First-principles data

4H-SiC, chlorine incorporated on the carbon sublattice next to nitrogen incorporated on the carbon sublattice (Cl_C–N_C), 4H polytype, charge -1, spin 1/2, on the hexagonal site of C and the hexagonal site of C, about C1 symmetry, nucleus: C with 4 Si at 1.83 to 1.89 Å, 1.83 Å from the atom with the most spin
functional: HSE06
remark: rough, as it's sensitive to the k-mesh
smallest-magnitude principal value of the ¹³C hyperfine tensor: 26.7 MHz
middle principal component of the carbon-13 HFC tensor (ordered by magnitude): 27.0 MHz
largest-magnitude principal value of the ¹³C hyperfine tensor: 33.1 MHz
core-polarization contribution to the ¹³C isotropic hyperfine coupling constant: -0.39 MHz